Simulation summary

r²SCAN+rVV10 gives InS in No. 166 a magnetic moment of 0.00 μB/atom. r²SCAN gives Ni2ZnSi in P21/m a magnetic moment of 0.00 μB/atom.